GaO₃Sc [P6₃cm] was studied in derived from DFT (r2SCAN), where its Eg (r2SCAN starting point of G0W0) equals 3.93 eV. marcasite-type ruthenium diphosphide was studied in derived from DFT (r2SCAN), where its Eg (r2SCAN starting point of G0W0) equals 0.63 eV. Within derived from DFT (r2SCAN), GeMg₂N₄Si [Pmn2₁] is found to have an Eg (r2SCAN starting point of G0W0) of 3.10 eV. N₂O₃Ti₃ [Cmcm] was studied in derived from DFT (r2SCAN), where its Eg (r2SCAN starting point of G0W0) equals 1.90 eV. Au₄O₅Sb₂ [Pnna] was studied in derived from DFT (r2SCAN), where its Eg (r2SCAN starting point of G0W0) equals 1.57 eV. Within derived from DFT (r2SCAN), Br₈Cs₂Sr₃ [C2/m] is found to have an Eg (r2SCAN starting point of G0W0) of 5.16 eV. Within DFT (r2SCAN), MgFeCrO4 [Imma] (start: r²SCAN) is found to have an Eg (r2SCAN starting point of G0W0) of 0.73 eV. Ag₂CdSeSiTe₃ [P1] was studied in derived from DFT (r2SCAN), where its Eg (r2SCAN starting point of G0W0) equals 1.10 eV.